{"compound": "tetragonal CoLaNiP2", "space_group": "I-4m2", "system": "(100) surface plane, slab thickness = 5.7 Å", "method": "HSE12", "remark": "doubtful: it includes the strain energy of another functional's geometry", "γ_surf [J m⁻²]": 1.57}
{"compound": "cubic Al (aluminium)", "space_group": "P4132", "system": "(001) surface plane, slab thickness = 10.4 Å", "method": "PBEsol", "γ_surf [J m⁻²]": 1.02, "lab value": "Al (Fm-3m): mean surface energy = 0.98 J/m² (crystal-vapor)"}
{"compound": "monoclinic GeNiV", "space_group": "P21/m", "system": "(010) surface plane, slab thickness = 6.1 Å", "method": "HSEsol+SOC", "remark": "doubtful: it includes the strain energy of another functional's geometry", "γ_surf [J m⁻²]": 2.47}
{"compound": "orthorhombic BaIn2Ir", "space_group": "Cmcm", "system": "(001) surface plane, slab thickness = 16.1 Å", "method": "MACE-MPA-0 (machine-learned potential)", "γ_surf [J m⁻²]": 0.66}
{"compound": "hexagonal N2WZn", "space_group": "P63/mmc", "system": "(11-20) surface plane, slab thickness = 5.8 Å", "method": "mBEEF", "remark": "doubtful: it includes the strain energy of another functional's geometry", "γ_surf [J m⁻²]": 2.46}
{"compound": "Co2Cu2Al", "space_group": "I4/mmm", "system": "(001) surface, 7.1 Å film", "method": "r2SCAN", "remark": "doubtful", "γ_surf [J m⁻²]": 1.83}
{"compound": "trigonal Ca3N2 (tricalcium dinitride)", "space_group": "P-3m1", "system": "(10-11) surface plane, slab thickness = 17.8 Å", "method": "LDA", "γ_surf [J m⁻²]": 0.84}
{"compound": "rhombohedral BaBi2Li4", "space_group": "R-3m", "system": "(10-10) surface plane, slab thickness = 5.6 Å", "method": "PET-OMat-S (machine-learned potential)", "remark": "doubtful: the cells may differ in a second way, such as a distortion that only some of them made, so their differences needn't come from the stated change", "γ_surf [J m⁻²]": 0.47}
{"compound": "rhombohedral MgSn4Te5", "space_group": "R-3m", "system": "(11-20) surface plane, slab thickness = 4.4 Å", "method": "HSE03", "remark": "doubtful: it includes the strain energy of another functional's geometry", "γ_surf [J m⁻²]": 0.12}
{"compound": "orthorhombic GaIrSc", "space_group": "Pnma", "system": "(001) surface plane, slab thickness = 15.0 Å", "method": "PET-OMat-S (machine-learned potential)", "γ_surf [J m⁻²]": 1.66}
{"compound": "Ru7Co", "space_group": "P-6m2", "system": "(11-20) surface, 6.7 Å film", "method": "MACE-MPA-0 (machine-learned potential)", "γ_surf [J m⁻²]": 3.01}
{"compound": "tetragonal MgMo2Si2", "space_group": "P4/mbm", "system": "(100) surface plane, slab thickness = 13.2 Å", "method": "LDA", "remark": "doubtful: it includes the strain energy of another functional's geometry", "γ_surf [J m⁻²]": 2.70}
{"compound": "cubic AgScZn2", "space_group": "F-43m", "system": "(110) surface plane, slab thickness = 9.0 Å", "method": "PBEsol", "γ_surf [J m⁻²]": 1.32}
{"compound": "rhombohedral Pd4Rh", "space_group": "R-3m", "system": "(10-11) surface plane, slab thickness = 9.4 Å", "method": "PBEsol", "γ_surf [J m⁻²]": 2.07}
{"compound": "monoclinic F4HgNa2", "space_group": "C2/m", "system": "(010) surface plane, slab thickness = 6.8 Å", "method": "PET-MAD-S 1.6 (machine-learned potential)", "γ_surf [J m⁻²]": 0.45}
{"compound": "monoclinic LiSSb", "space_group": "P21/m", "system": "(010) surface plane, slab thickness = 15.2 Å", "method": "N12", "remark": "doubtful: the cells may differ in a second way, such as a distortion that only some of them made, so their differences needn't come from the stated change", "γ_surf [J m⁻²]": 0.39}